DFT results

rhodium thermal ALD on Rh(111), metal precursor [RhCl(CO)$_2$]2, second reactant NH$_3$, third reactant H$_2$ (doses: 10 Pa for 2 s then 100 Pa for 10 s then 100 Pa for 10 s, with 5 s purges) was studied in a mean-field microkinetic model on rev-vdW-DF2 (worse than guessing on published processes) (remark: this model missed its lab check; the model has no sink for the precursor's carbon, so any that stays limits growth; unlimited, CVD-like growth from an endless supply of gas), where its net Rh GPC at 300 °C equals 11 atoms/nm² and its net Rh GPC at 400 °C equals 280 atoms/nm².